the first intermediate in the aqueous cleavage of the Si-C bond of SiF3-CH2OH (a cluster model of a low-k film, as made or after a plasma) by F⁻, 3 further explicit waters, etchant at 1 mol/L, associative path; at this point: adduct by B3LYP-D4/C-PCM → distance between the central Si and the leaving C 1.887 angstrom
intermediate in the aqueous oxidation of the Si-C bond of Si(OSiH3)2(OH)-CH3 (a cluster model of a low-k organosilicate) by peracetic acid, 3 further explicit waters, etchant at 1 mol/L, multistep oxidation; at this point: adduct by B3LYP-D4/C-PCM → distance between the central Si and the leaving C 1.856 angstrom
the first transition state in the aqueous cleavage of the Si-C bond of Si(OH)3-CH3 (a cluster model of a low-k organosilicate) by HF2⁻, 6 further explicit waters, etchant at 1 mol/L, associative path; at this point: Si-F forms by B3LYP-D4/C-PCM → distance between the central Si and the leaving C 1.856 angstrom, modulus of the imaginary frequency ωi 155 cm-1, internuclear distance of the nascent Si–F bond 2.335 angstrom, attack angle relative to the bond to the leaving group 84 deg
intermediate in the aqueous oxidation of the Si-C bond of SiF3-CH2SiH3 (a cluster model of SiC or SiCO) by H2O2, 3 further explicit waters, etchant at 1 mol/L, multistep oxidation; at this point: adduct by B3LYP-D4/C-PCM → distance between the central Si and the leaving C 1.865 angstrom, Si–O bond distance (new bond) 1.834 angstrom, angle between the newly formed bond and the leaving-group bond 88 deg
the transition state of the gas-phase ligand exchange WH2(CH3)4 + SiH4 → WH3(CH3)3 + SiH3CH3, singlet path by ωB97X-D3(BJ) → distance between the Si and C atoms of the bond being made 2.03 angstrom, MBO of the forming Si–C bond 0.79